Relaxed structures from a DFT study of Al on P's site in free-standing monolayer phosphorene

They can include metastable forms and reference structures, such as a clean host or a free molecule. Learned potentials proposed many of the starting structures, and made any amorphous part.

A slab (AlP143), relaxed in HSE06:
144
Lattice="19.7035 0 0 0 27.4992 0 0 0 18" pbc="T T F"
P 0 26.909 7.552
P 1.723 25.534 7.68
P 17.981 25.534 7.68
P 4.951 25.602 7.848
P 14.752 25.602 7.848
P 3.312 27.084 7.821
P 6.604 27.062 7.831
P 9.852 27.05 7.84
P 13.1 27.062 7.831
P 16.392 27.084 7.821
P 8.223 25.57 7.861
P 11.481 25.57 7.861
P 4.926 2.755 8.024
P 8.209 2.786 7.963
P 11.495 2.786 7.963
P 14.778 2.756 8.024
P 6.566 22.44 8.033
P 9.852 22.424 8.019
P 13.138 22.44 8.033
P 6.554 4.239 8.09
P 13.15 4.239 8.09
P 9.852 4.256 8.055
P 8.203 20.962 8.114
P 11.501 20.962 8.114
P 0 22.467 8.053
P 3.278 22.481 8.085
P 16.426 22.481 8.085
P 3.256 4.192 8.181
P 16.447 4.192 8.181
P 8.207 7.326 8.244
P 11.497 7.326 8.244
P 1.645 21.011 8.151
P 4.905 20.999 8.151
P 14.799 20.999 8.151
P 18.058 21.011 8.151
P 1.653 2.677 8.26
P 18.05 2.677 8.26
P 0 4.123 8.281
P 1.638 7.282 8.319
P 4.921 7.31 8.275
P 14.782 7.31 8.275
P 18.066 7.282 8.318
P 0 8.752 8.348
P 3.269 8.762 8.335
P 6.558 8.786 8.306
P 9.852 8.791 8.297
P 13.146 8.786 8.306
P 16.435 8.762 8.335
P 1.64 16.436 8.332
P 4.919 16.433 8.327
P 8.206 16.431 8.319
P 11.498 16.431 8.319
P 14.785 16.433 8.327
P 18.063 16.436 8.332
P 0 17.903 8.293
P 3.281 17.903 8.29
P 6.562 17.898 8.278
P 9.852 17.894 8.271
P 13.142 17.898 8.278
P 16.423 17.903 8.29
P 1.64 11.866 8.378
P 4.922 11.871 8.369
P 8.209 11.875 8.361
P 11.495 11.875 8.361
P 14.781 11.871 8.369
P 18.063 11.866 8.378
P 0 13.334 8.379
P 3.28 13.336 8.376
P 6.564 13.339 8.368
P 9.852 13.342 8.363
P 13.14 13.339 8.368
P 16.424 13.336 8.376
Al 0 0.356 9.672
P 1.626 24.959 9.818
P 18.077 24.959 9.818
P 6.631 0.343 9.921
P 13.073 0.343 9.921
P 9.852 0.369 9.923
P 3.378 0.277 9.964
P 16.325 0.277 9.964
P 4.98 1.762 10.021
P 8.229 1.833 9.981
P 11.474 1.833 9.981
P 14.723 1.762 10.021
P 9.852 23.358 10.045
P 0 23.495 10.037
P 8.22 24.831 9.973
P 11.484 24.831 9.973
P 4.958 24.881 9.967
P 14.746 24.881 9.967
P 6.567 23.382 10.053
P 13.137 23.382 10.052
P 3.267 23.477 10.096
P 16.436 23.477 10.096
P 6.578 4.934 10.215
P 9.852 4.937 10.184
P 13.125 4.934 10.215
P 8.21 20.269 10.238
P 11.494 20.269 10.238
P 1.784 1.721 10.292
P 17.919 1.721 10.292
P 3.306 4.932 10.284
P 16.398 4.932 10.284
P 4.943 6.407 10.317
P 8.215 6.406 10.279
P 11.488 6.406 10.279
P 14.761 6.407 10.317
P 0 18.81 10.335
P 3.281 18.811 10.332
P 6.567 18.802 10.321
P 9.852 18.799 10.313
P 13.137 18.802 10.321
P 16.423 18.811 10.332
P 1.639 20.282 10.263
P 4.927 20.276 10.265
P 14.777 20.276 10.264
P 18.065 20.282 10.263
P 0 4.93 10.355
P 1.654 6.395 10.37
P 18.049 6.395 10.37
P 0 9.553 10.434
P 3.285 9.553 10.425
P 6.569 9.555 10.404
P 9.852 9.555 10.397
P 13.135 9.555 10.404
P 16.418 9.553 10.425
P 1.643 11.024 10.448
P 4.927 11.025 10.437
P 8.211 11.027 10.428
P 11.493 11.027 10.428
P 14.777 11.025 10.437
P 18.061 11.024 10.448
P 0 14.179 10.448
P 3.283 14.179 10.445
P 6.568 14.18 10.438
P 9.852 14.182 10.434
P 13.136 14.18 10.438
P 16.42 14.179 10.445
P 1.642 15.651 10.424
P 4.925 15.651 10.42
P 8.209 15.652 10.413
P 11.495 15.652 10.413
P 14.779 15.651 10.42
P 18.062 15.651 10.424

A slab (AlP143), relaxed in HSE06:
144
Lattice="19.7035 0 0 0 27.4992 0 0 0 18" pbc="T T F"
P 0 26.912 7.594
P 1.723 25.538 7.722
P 17.981 25.538 7.722
P 4.951 25.606 7.887
P 8.223 25.573 7.897
P 11.481 25.574 7.897
P 14.753 25.606 7.886
P 3.312 27.086 7.862
P 6.603 27.065 7.871
P 9.852 27.054 7.878
P 13.101 27.065 7.87
P 16.392 27.087 7.862
P 8.209 2.779 7.989
P 11.495 2.779 7.989
P 9.852 22.436 8.037
P 4.926 2.749 8.051
P 14.777 2.75 8.051
P 6.554 4.232 8.104
P 9.852 4.249 8.068
P 13.15 4.232 8.104
P 8.203 20.974 8.119
P 11.501 20.974 8.119
P 0 22.478 8.072
P 3.279 22.49 8.102
P 6.566 22.451 8.052
P 13.138 22.452 8.051
P 16.425 22.49 8.102
P 3.257 4.188 8.195
P 16.446 4.188 8.194
P 8.206 7.319 8.228
P 11.497 7.32 8.227
P 9.852 17.904 8.246
P 1.645 21.02 8.157
P 4.906 21.008 8.156
P 14.798 21.008 8.156
P 18.059 21.02 8.157
P 1.654 2.674 8.287
P 18.05 2.675 8.286
P 0 4.12 8.298
P 1.637 7.277 8.304
P 4.921 7.303 8.259
P 14.783 7.304 8.259
P 18.067 7.277 8.304
P 0 8.747 8.321
P 3.269 8.756 8.307
P 6.558 8.78 8.277
P 9.852 8.785 8.267
P 13.146 8.78 8.277
P 16.435 8.756 8.307
P 1.64 11.867 8.332
P 4.922 11.871 8.322
P 8.209 11.876 8.313
P 11.495 11.876 8.313
P 14.782 11.871 8.322
P 18.063 11.867 8.332
P 0 13.335 8.331
P 3.28 13.337 8.327
P 6.564 13.341 8.319
P 9.852 13.343 8.314
P 13.14 13.341 8.318
P 16.424 13.337 8.327
P 1.64 16.444 8.296
P 4.919 16.442 8.29
P 8.206 16.44 8.281
P 11.498 16.44 8.281
P 14.785 16.442 8.29
P 18.064 16.444 8.296
P 0 17.912 8.268
P 3.28 17.912 8.265
P 6.562 17.907 8.253
P 13.142 17.907 8.253
P 16.424 17.912 8.265
Al 0 0.371 9.708
P 1.628 24.954 9.858
P 18.076 24.954 9.857
P 3.379 0.283 10.004
P 6.631 0.349 9.959
P 13.073 0.349 9.959
P 16.325 0.284 10.004
P 9.852 0.374 9.96
P 8.23 1.839 10.014
P 11.474 1.839 10.013
P 8.22 24.827 10.007
P 11.484 24.828 10.007
P 4.957 24.877 10.003
P 14.747 24.877 10.002
P 4.981 1.769 10.055
P 14.723 1.769 10.054
P 6.567 23.378 10.079
P 9.852 23.354 10.071
P 13.137 23.378 10.079
P 0 23.489 10.065
P 3.268 23.47 10.122
P 16.436 23.47 10.122
P 6.579 4.946 10.223
P 9.852 4.949 10.191
P 13.125 4.947 10.223
P 8.21 20.26 10.236
P 11.494 20.26 10.236
P 1.787 1.732 10.326
P 17.917 1.733 10.325
P 3.306 4.945 10.292
P 16.397 4.945 10.292
P 4.943 6.42 10.311
P 8.216 6.419 10.272
P 11.488 6.419 10.272
P 14.761 6.421 10.31
P 0 18.8 10.319
P 3.281 18.801 10.316
P 6.567 18.792 10.305
P 9.852 18.79 10.296
P 13.137 18.792 10.304
P 16.423 18.801 10.316
P 1.639 20.272 10.262
P 4.927 20.266 10.263
P 14.777 20.266 10.262
P 18.065 20.272 10.262
P 0 4.945 10.364
P 1.655 6.41 10.364
P 18.049 6.41 10.364
P 0 9.563 10.401
P 3.286 9.563 10.391
P 6.57 9.564 10.369
P 9.852 9.564 10.361
P 13.134 9.564 10.369
P 16.418 9.563 10.391
P 1.643 11.033 10.406
P 4.927 11.034 10.394
P 8.211 11.036 10.383
P 11.493 11.036 10.383
P 14.777 11.034 10.394
P 18.061 11.033 10.406
P 0 14.177 10.401
P 3.284 14.177 10.398
P 6.568 14.178 10.39
P 9.852 14.179 10.386
P 13.136 14.178 10.39
P 16.42 14.177 10.398
P 1.642 15.648 10.383
P 4.925 15.648 10.379
P 8.209 15.649 10.371
P 11.495 15.649 10.371
P 14.779 15.648 10.378
P 18.062 15.648 10.383

A slab (AlP143, charge -1, net moment 1 μB), relaxed in HSE06:
144
Lattice="19.7035 0 0 0 27.4992 0 0 0 18" pbc="T T F"
P 0.015 26.966 7.728
P 8.224 2.763 7.944
P 11.508 2.763 7.944
P 1.7 25.552 7.881
P 4.946 25.605 7.947
P 8.229 25.575 7.927
P 11.503 25.575 7.927
P 14.787 25.605 7.946
P 18.032 25.553 7.881
P 9.866 27.046 7.899
P 3.305 27.075 7.944
P 6.602 27.056 7.904
P 13.131 27.057 7.904
P 16.427 27.075 7.944
P 4.94 2.742 7.997
P 14.793 2.742 7.997
P 6.571 4.219 8.017
P 9.866 4.232 7.987
P 13.162 4.219 8.018
P 9.866 22.448 8.028
P 6.578 22.458 8.038
P 13.154 22.458 8.037
P 3.275 4.188 8.083
P 16.458 4.188 8.083
P 1.651 7.274 8.143
P 4.94 7.306 8.106
P 8.222 7.327 8.079
P 11.511 7.327 8.079
P 14.793 7.306 8.106
P 18.081 7.274 8.143
P 3.283 8.756 8.141
P 6.573 8.788 8.117
P 9.866 8.793 8.11
P 13.159 8.788 8.116
P 16.449 8.756 8.14
P 1.645 21.05 8.125
P 4.926 21.004 8.106
P 8.218 20.986 8.084
P 11.514 20.986 8.084
P 14.806 21.004 8.105
P 18.087 21.05 8.124
P 0.015 22.527 8.084
P 3.302 22.495 8.071
P 16.431 22.495 8.07
P 1.677 2.657 8.224
P 18.055 2.656 8.223
P 0.014 4.093 8.185
P 0.014 8.747 8.153
P 1.654 11.878 8.17
P 4.935 11.883 8.161
P 8.222 11.889 8.154
P 11.51 11.889 8.154
P 14.797 11.883 8.16
P 18.079 11.878 8.169
P 0.014 13.348 8.179
P 3.292 13.35 8.176
P 16.44 13.35 8.175
P 6.576 13.354 8.169
P 9.866 13.356 8.165
P 13.156 13.354 8.168
P 8.22 16.448 8.169
P 11.512 16.448 8.169
P 1.652 16.461 8.184
P 4.931 16.456 8.177
P 14.801 16.455 8.176
P 18.081 16.461 8.184
P 0.015 17.932 8.171
P 3.293 17.928 8.166
P 6.578 17.917 8.159
P 9.866 17.911 8.153
P 13.155 17.917 8.159
P 16.44 17.927 8.166
Al 0.015 0.237 9.96
P 6.634 0.388 9.971
P 9.866 0.401 9.964
P 13.099 0.388 9.972
P 4.994 1.824 10.031
P 14.739 1.824 10.031
P 8.244 1.867 9.988
P 11.488 1.867 9.988
P 4.958 24.837 10.046
P 8.229 24.808 10.027
P 11.503 24.808 10.027
P 14.775 24.836 10.045
P 1.651 24.925 10.024
P 18.081 24.925 10.023
P 3.374 0.359 10.051
P 16.358 0.359 10.051
P 6.593 4.986 10.116
P 9.866 4.989 10.089
P 13.14 4.986 10.116
P 8.229 6.457 10.136
P 11.504 6.457 10.135
P 9.866 23.34 10.072
P 3.284 23.41 10.113
P 6.581 23.352 10.081
P 13.151 23.351 10.08
P 16.448 23.409 10.113
P 0.014 23.452 10.13
P 0.014 4.963 10.234
P 3.322 4.975 10.166
P 16.41 4.976 10.166
P 1.664 6.432 10.213
P 18.068 6.432 10.213
P 4.954 6.456 10.169
P 14.779 6.456 10.168
P 0.014 9.566 10.232
P 3.299 9.567 10.223
P 6.584 9.576 10.206
P 9.866 9.578 10.201
P 13.149 9.576 10.206
P 16.434 9.567 10.223
P 1.656 11.036 10.239
P 4.938 11.04 10.229
P 8.224 11.047 10.222
P 11.508 11.047 10.221
P 14.794 11.04 10.228
P 18.076 11.036 10.239
P 6.579 14.167 10.25
P 9.866 14.166 10.247
P 13.153 14.167 10.249
P 8.223 15.636 10.249
P 11.509 15.636 10.249
P 0.014 18.786 10.238
P 3.291 18.782 10.232
P 6.58 18.765 10.225
P 9.866 18.762 10.217
P 13.152 18.765 10.224
P 16.441 18.782 10.231
P 4.942 20.242 10.204
P 8.224 20.232 10.186
P 11.508 20.232 10.186
P 14.79 20.242 10.203
P 1.654 20.259 10.219
P 18.078 20.259 10.218
P 1.765 1.799 10.272
P 17.968 1.799 10.271
P 0.014 14.167 10.259
P 3.296 14.167 10.256
P 16.437 14.167 10.255
P 1.655 15.638 10.262
P 4.937 15.637 10.256
P 14.795 15.637 10.255
P 18.077 15.638 10.262

A slab (AlP143, charge -1, net moment 1 μB), relaxed in HSE06:
144
Lattice="19.7035 0 0 0 27.4992 0 0 0 18" pbc="T T F"
P 0 26.948 7.634
P 1.688 25.536 7.81
P 18.016 25.536 7.81
P 6.589 27.045 7.832
P 9.852 27.035 7.829
P 13.115 27.045 7.833
P 4.926 2.751 7.949
P 8.21 2.774 7.897
P 11.494 2.774 7.897
P 14.778 2.751 7.949
P 4.934 25.59 7.88
P 8.216 25.562 7.863
P 11.488 25.562 7.863
P 14.77 25.59 7.88
P 3.293 27.061 7.866
P 16.411 27.061 7.867
P 6.556 4.229 7.995
P 9.852 4.243 7.965
P 13.148 4.229 7.995
P 6.564 22.43 8.014
P 9.852 22.419 8.005
P 13.14 22.43 8.015
P 3.259 4.194 8.061
P 16.445 4.194 8.062
P 4.925 7.317 8.147
P 8.207 7.339 8.121
P 11.496 7.339 8.121
P 14.779 7.317 8.148
P 1.63 21.029 8.132
P 4.911 20.979 8.111
P 8.203 20.959 8.089
P 11.501 20.959 8.089
P 14.793 20.979 8.111
P 18.074 21.029 8.132
P 0 22.507 8.066
P 3.287 22.471 8.052
P 16.416 22.471 8.052
P 1.662 2.66 8.173
P 18.042 2.66 8.173
P 0 4.099 8.159
P 1.637 7.284 8.184
P 18.067 7.284 8.184
P 0 8.756 8.222
P 3.269 8.766 8.21
P 6.558 8.798 8.186
P 9.852 8.803 8.179
P 13.145 8.798 8.186
P 16.435 8.766 8.21
P 0 17.911 8.237
P 3.278 17.906 8.231
P 6.563 17.895 8.224
P 9.852 17.889 8.218
P 13.141 17.895 8.224
P 16.426 17.906 8.231
P 1.639 11.874 8.276
P 4.921 11.879 8.267
P 8.208 11.885 8.261
P 11.496 11.885 8.261
P 14.783 11.879 8.267
P 18.064 11.874 8.276
P 0 13.342 8.289
P 3.278 13.344 8.285
P 6.562 13.348 8.279
P 13.142 13.348 8.279
P 16.426 13.344 8.286
P 9.852 13.35 8.276
P 1.637 16.441 8.271
P 4.917 16.435 8.264
P 8.205 16.426 8.256
P 11.498 16.426 8.256
P 14.787 16.435 8.264
P 18.067 16.441 8.271
Al 0 0.21 9.867
P 6.62 0.374 9.901
P 9.852 0.387 9.896
P 13.084 0.374 9.901
P 8.229 1.851 9.929
P 11.474 1.851 9.929
P 3.361 0.34 9.975
P 16.343 0.34 9.975
P 4.979 1.806 9.97
P 14.725 1.806 9.97
P 9.852 23.346 10.033
P 6.566 23.359 10.042
P 13.137 23.359 10.042
P 4.945 24.844 9.986
P 8.215 24.812 9.969
P 11.489 24.812 9.969
P 14.759 24.844 9.987
P 1.634 24.942 9.962
P 18.07 24.942 9.962
P 6.578 4.955 10.109
P 9.852 4.96 10.082
P 13.126 4.955 10.109
P 3.267 23.425 10.077
P 16.437 23.425 10.077
P 0 23.469 10.096
P 1.747 1.77 10.209
P 17.957 1.77 10.209
P 0 4.929 10.225
P 3.307 4.943 10.159
P 16.396 4.943 10.159
P 1.65 6.398 10.235
P 4.939 6.424 10.192
P 8.214 6.426 10.159
P 11.49 6.426 10.159
P 14.765 6.424 10.192
P 18.054 6.398 10.236
P 8.21 20.247 10.206
P 11.494 20.247 10.206
P 1.64 20.276 10.239
P 4.928 20.258 10.223
P 14.776 20.258 10.224
P 18.064 20.276 10.239
P 0 9.543 10.313
P 3.284 9.545 10.304
P 16.419 9.545 10.304
P 6.569 9.553 10.288
P 9.852 9.556 10.282
P 13.135 9.553 10.288
P 1.642 11.014 10.338
P 4.924 11.019 10.328
P 8.21 11.025 10.321
P 11.494 11.025 10.321
P 14.78 11.019 10.328
P 18.062 11.014 10.338
P 8.209 15.638 10.345
P 11.495 15.638 10.345
P 0 18.803 10.288
P 3.277 18.799 10.281
P 6.566 18.781 10.274
P 9.852 18.778 10.265
P 13.138 18.781 10.274
P 16.427 18.799 10.281
P 0 14.169 10.366
P 3.281 14.168 10.363
P 6.565 14.168 10.357
P 9.852 14.167 10.354
P 13.139 14.168 10.357
P 16.422 14.168 10.363
P 1.641 15.641 10.358
P 4.923 15.64 10.351
P 14.781 15.64 10.352
P 18.063 15.641 10.358

A slab (AlP143, charge -2), relaxed in HSE06:
144
Lattice="19.7035 0 0 0 27.4992 0 0 0 18" pbc="T T F"
P -0.001 26.965 7.502
P 1.673 25.56 7.938
P 4.949 25.582 7.933
P 8.22 25.568 7.915
P 11.483 25.569 7.916
P 14.753 25.583 7.934
P 18.03 25.559 7.935
P 6.593 27.048 7.892
P 9.851 27.042 7.891
P 13.109 27.049 7.893
P 3.311 27.054 7.914
P 16.393 27.053 7.914
P 8.21 2.787 7.987
P 11.493 2.787 7.988
P 4.932 2.742 8.053
P 14.772 2.742 8.055
P 6.552 4.235 8.103
P 13.152 4.234 8.106
P 9.852 4.256 8.076
P 6.559 22.401 8.09
P 9.852 22.387 8.08
P 13.145 22.402 8.092
P 3.237 4.144 8.192
P 16.467 4.144 8.195
P 4.908 20.946 8.205
P 8.198 20.936 8.189
P 11.507 20.936 8.19
P 14.797 20.947 8.208
P 3.313 22.494 8.168
P 16.392 22.495 8.169
P 0 22.632 8.233
P 1.653 2.597 8.281
P 18.052 2.597 8.284
P 0 4.044 8.266
P 1.637 7.267 8.31
P 4.921 7.306 8.275
P 8.208 7.335 8.252
P 11.496 7.335 8.254
P 14.783 7.305 8.278
P 18.066 7.267 8.311
P 0 8.738 8.349
P 3.265 8.753 8.337
P 6.554 8.788 8.32
P 9.852 8.8 8.314
P 13.15 8.787 8.322
P 16.439 8.753 8.34
P 9.853 17.881 8.348
P 1.603 21.119 8.274
P 18.101 21.12 8.276
P 1.638 11.882 8.407
P 4.919 11.884 8.401
P 8.205 11.886 8.401
P 11.499 11.886 8.402
P 14.785 11.884 8.405
P 18.066 11.882 8.409
P 9.852 13.349 8.419
P 0 13.352 8.421
P 3.277 13.351 8.417
P 6.561 13.352 8.416
P 13.144 13.352 8.419
P 16.427 13.351 8.42
P 8.204 16.422 8.394
P 11.501 16.423 8.395
P 1.63 16.478 8.413
P 4.909 16.453 8.4
P 14.796 16.452 8.403
P 18.074 16.478 8.414
P 3.277 17.933 8.362
P 6.565 17.901 8.355
P 13.14 17.901 8.357
P 16.427 17.933 8.364
P 0 17.956 8.381
Al 0.002 27.449 9.812
P 3.388 0.302 10.022
P 16.316 0.302 10.022
P 6.627 0.357 9.972
P 9.85 0.381 9.962
P 13.075 0.357 9.973
P 8.228 1.841 10.008
P 11.473 1.841 10.009
P 8.214 24.804 10.014
P 11.489 24.805 10.015
P 4.947 24.854 10.043
P 14.755 24.856 10.044
P 4.986 1.789 10.063
P 14.717 1.788 10.066
P 9.852 23.346 10.089
P 6.558 23.368 10.101
P 13.145 23.369 10.103
P 1.539 25.171 10.144
P 18.16 25.166 10.141
P 6.579 4.939 10.223
P 9.851 4.948 10.201
P 13.124 4.939 10.226
P 3.244 23.502 10.151
P 16.46 23.504 10.153
P 1.697 1.621 10.276
P 18.009 1.619 10.278
P 0.001 4.887 10.332
P 3.303 4.909 10.285
P 16.402 4.909 10.288
P 4.93 6.397 10.314
P 8.212 6.414 10.285
P 11.491 6.414 10.287
P 14.774 6.396 10.317
P 4.932 20.288 10.331
P 8.21 20.254 10.316
P 11.494 20.254 10.317
P 14.772 20.289 10.333
P 0 23.61 10.283
P 1.644 6.362 10.355
P 18.061 6.362 10.357
P 0.001 9.536 10.437
P 3.281 9.54 10.43
P 6.564 9.547 10.421
P 13.139 9.547 10.423
P 16.423 9.539 10.433
P 9.851 9.551 10.418
P 6.56 18.795 10.399
P 9.852 18.786 10.388
P 13.144 18.796 10.401
P 0 18.864 10.43
P 3.263 18.852 10.404
P 16.441 18.852 10.407
P 1.637 20.343 10.38
P 18.067 20.343 10.381
P 1.639 11.009 10.466
P 4.919 11.013 10.459
P 8.206 11.018 10.458
P 11.497 11.018 10.459
P 14.784 11.013 10.463
P 18.065 11.009 10.467
P 0.001 14.184 10.498
P 3.275 14.183 10.494
P 6.559 14.176 10.493
P 9.852 14.165 10.498
P 13.145 14.176 10.496
P 16.429 14.183 10.496
P 8.21 15.639 10.484
P 11.494 15.639 10.486
P 1.639 15.659 10.496
P 4.918 15.652 10.487
P 14.786 15.652 10.49
P 18.066 15.659 10.498

A slab (AlP143), relaxed in rev-vdW-DF2:
144
Lattice="19.8523 0 0 0 27.2467 0 0 0 18" pbc="T T F"
P 0 26.72 7.527
P 1.728 25.304 7.649
P 18.124 25.304 7.649
P 4.994 25.352 7.85
P 14.859 25.352 7.85
P 6.658 26.837 7.842
P 13.195 26.837 7.842
P 3.347 26.865 7.808
P 16.505 26.865 7.808
P 8.287 25.318 7.875
P 11.565 25.318 7.875
P 9.926 26.823 7.856
P 4.964 2.702 8.033
P 8.271 2.739 7.971
P 11.581 2.739 7.971
P 14.888 2.702 8.033
P 9.926 22.237 8.018
P 6.616 22.258 8.034
P 13.237 22.258 8.034
P 6.6 4.214 8.094
P 9.926 4.234 8.059
P 13.252 4.214 8.094
P 1.658 20.819 8.147
P 8.263 20.751 8.113
P 11.59 20.751 8.113
P 18.194 20.819 8.147
P 0 22.297 8.05
P 3.301 22.313 8.091
P 16.551 22.313 8.091
P 3.27 4.148 8.19
P 16.582 4.148 8.19
P 8.267 7.233 8.233
P 11.585 7.233 8.233
P 4.935 20.801 8.156
P 14.918 20.801 8.156
P 1.659 2.599 8.267
P 18.194 2.599 8.266
P 0 4.076 8.274
P 1.649 7.181 8.315
P 4.955 7.212 8.266
P 14.898 7.212 8.266
P 18.203 7.181 8.315
P 0 8.675 8.337
P 3.29 8.687 8.323
P 6.604 8.714 8.29
P 9.926 8.722 8.281
P 13.248 8.714 8.29
P 16.562 8.687 8.323
P 4.958 11.741 8.343
P 8.27 11.747 8.333
P 11.583 11.747 8.333
P 14.895 11.741 8.343
P 6.611 13.235 8.341
P 9.926 13.239 8.335
P 13.241 13.235 8.341
P 1.652 16.276 8.312
P 4.954 16.272 8.308
P 8.265 16.272 8.298
P 11.587 16.272 8.298
P 14.898 16.272 8.308
P 18.201 16.276 8.312
P 0 17.767 8.283
P 3.304 17.767 8.279
P 6.608 17.764 8.267
P 9.926 17.758 8.258
P 13.245 17.764 8.266
P 16.549 17.767 8.279
P 1.652 11.737 8.354
P 18.2 11.737 8.354
P 0 13.229 8.355
P 3.303 13.231 8.351
P 16.549 13.231 8.351
Al 0 0.226 9.756
P 1.626 24.791 9.831
P 18.226 24.791 9.831
P 3.402 0.245 10.004
P 16.451 0.245 10.004
P 6.681 0.32 9.98
P 13.171 0.32 9.98
P 9.926 0.35 9.987
P 8.29 1.835 10.043
P 11.562 1.835 10.042
P 8.283 24.619 10.031
P 11.569 24.619 10.031
P 5.001 24.686 10.017
P 14.852 24.686 10.017
P 5.014 1.756 10.083
P 14.839 1.756 10.083
P 9.926 23.121 10.097
P 6.613 23.152 10.105
P 13.239 23.152 10.105
P 0 23.298 10.082
P 9.926 4.872 10.231
P 3.282 23.28 10.154
P 16.57 23.28 10.154
P 1.772 1.672 10.343
P 18.081 1.673 10.342
P 3.329 4.853 10.334
P 6.627 4.866 10.262
P 13.226 4.866 10.262
P 16.523 4.853 10.334
P 8.275 6.365 10.322
P 11.577 6.365 10.322
P 1.649 20.126 10.303
P 4.961 20.117 10.312
P 8.271 20.106 10.282
P 11.582 20.106 10.282
P 14.892 20.117 10.312
P 18.203 20.126 10.303
P 0 4.842 10.393
P 1.662 6.338 10.416
P 18.19 6.338 10.416
P 4.974 6.359 10.36
P 14.878 6.359 10.36
P 6.618 9.447 10.431
P 9.926 9.448 10.423
P 13.234 9.447 10.431
P 8.272 10.944 10.449
P 11.581 10.945 10.449
P 1.653 15.527 10.449
P 4.961 15.527 10.445
P 8.27 15.529 10.436
P 11.582 15.529 10.436
P 14.891 15.527 10.445
P 18.199 15.527 10.449
P 0 18.628 10.376
P 3.301 18.628 10.374
P 6.613 18.616 10.363
P 9.926 18.611 10.353
P 13.24 18.616 10.363
P 16.551 18.628 10.374
P 0 9.444 10.465
P 3.31 9.446 10.456
P 16.543 9.446 10.456
P 1.654 10.94 10.473
P 4.963 10.943 10.461
P 14.889 10.943 10.461
P 18.198 10.94 10.473
P 0 14.031 10.472
P 3.307 14.031 10.469
P 6.617 14.032 10.46
P 9.926 14.034 10.453
P 13.235 14.032 10.46
P 16.545 14.031 10.469

A slab (AlP143, charge -1, net moment 1 μB), relaxed in rev-vdW-DF2:
144
Lattice="19.8523 0 0 0 27.2467 0 0 0 18" pbc="T T F"
P 0 26.716 7.514
P 1.727 25.3 7.658
P 18.126 25.3 7.658
P 4.993 25.348 7.841
P 14.859 25.348 7.842
P 6.656 26.834 7.835
P 9.926 26.819 7.848
P 13.196 26.833 7.835
P 3.346 26.858 7.804
P 16.507 26.858 7.805
P 8.286 25.317 7.865
P 11.566 25.317 7.866
P 4.965 2.703 8.032
P 8.271 2.74 7.965
P 11.581 2.74 7.965
P 14.887 2.703 8.032
P 9.926 22.231 8.007
P 0 22.295 8.04
P 6.613 22.253 8.022
P 13.239 22.253 8.022
P 6.601 4.215 8.091
P 9.926 4.233 8.056
P 13.252 4.215 8.091
P 8.261 20.749 8.102
P 11.591 20.749 8.102
P 1.655 20.816 8.142
P 4.934 20.793 8.147
P 14.918 20.793 8.148
P 18.197 20.816 8.142
P 3.301 22.305 8.077
P 16.552 22.305 8.078
P 3.27 4.144 8.189
P 16.583 4.144 8.189
P 8.268 7.237 8.231
P 11.585 7.237 8.231
P 1.659 2.593 8.272
P 18.194 2.594 8.272
P 0 4.069 8.279
P 1.648 7.183 8.318
P 4.956 7.215 8.266
P 14.897 7.215 8.266
P 18.204 7.183 8.318
P 0 8.677 8.338
P 3.29 8.689 8.323
P 6.605 8.719 8.29
P 9.926 8.725 8.28
P 13.248 8.719 8.29
P 16.562 8.689 8.323
P 4.958 11.744 8.349
P 8.269 11.75 8.338
P 11.584 11.75 8.338
P 14.895 11.744 8.349
P 6.611 13.238 8.345
P 9.926 13.239 8.338
P 13.241 13.238 8.345
P 1.65 16.274 8.316
P 4.953 16.271 8.311
P 8.264 16.272 8.299
P 11.588 16.272 8.299
P 14.9 16.271 8.311
P 18.202 16.274 8.316
P 0 17.765 8.279
P 3.302 17.764 8.274
P 6.606 17.762 8.263
P 9.926 17.755 8.255
P 13.247 17.762 8.263
P 16.55 17.764 8.274
P 1.652 11.739 8.362
P 18.201 11.739 8.362
P 0 13.23 8.358
P 3.302 13.232 8.354
P 16.55 13.232 8.354
Al -0.001 0.205 9.751
P 1.621 24.79 9.849
P 18.232 24.79 9.849
P 3.407 0.242 10.006
P 16.446 0.242 10.007
P 6.684 0.318 9.98
P 9.926 0.349 9.985
P 13.169 0.317 9.98
P 8.291 1.834 10.041
P 11.562 1.833 10.042
P 8.282 24.614 10.027
P 11.57 24.614 10.027
P 4.999 24.679 10.015
P 14.854 24.679 10.016
P 5.017 1.753 10.086
P 14.835 1.753 10.086
P 6.612 23.146 10.099
P 9.926 23.118 10.092
P 13.241 23.146 10.1
P 0 23.292 10.089
P 9.926 4.875 10.234
P 3.278 23.279 10.15
P 16.575 23.279 10.151
P 1.77 1.662 10.343
P 18.081 1.663 10.343
P 3.331 4.854 10.337
P 6.628 4.868 10.265
P 13.224 4.868 10.265
P 16.521 4.854 10.337
P 8.276 6.366 10.325
P 11.577 6.366 10.325
P 1.647 20.126 10.309
P 4.96 20.116 10.312
P 8.27 20.105 10.279
P 11.583 20.105 10.279
P 14.892 20.116 10.313
P 18.205 20.126 10.309
P 0 4.842 10.4
P 1.664 6.337 10.423
P 18.189 6.337 10.423
P 4.976 6.359 10.364
P 14.876 6.359 10.364
P 6.618 9.449 10.438
P 13.234 9.449 10.438
P 9.926 9.45 10.43
P 8.27 15.532 10.445
P 11.583 15.532 10.445
P 0 18.628 10.379
P 3.299 18.63 10.375
P 6.613 18.616 10.364
P 9.926 18.614 10.354
P 13.24 18.616 10.364
P 16.553 18.63 10.375
P 0 9.445 10.472
P 3.31 9.447 10.462
P 16.542 9.447 10.462
P 1.655 10.939 10.486
P 4.964 10.943 10.471
P 8.272 10.945 10.459
P 11.581 10.945 10.459
P 14.889 10.943 10.471
P 18.198 10.939 10.486
P 0 14.033 10.481
P 3.307 14.034 10.477
P 6.616 14.035 10.469
P 9.926 14.038 10.462
P 13.236 14.035 10.469
P 16.546 14.034 10.477
P 1.653 15.529 10.463
P 4.961 15.529 10.456
P 14.892 15.529 10.456
P 18.2 15.529 10.463
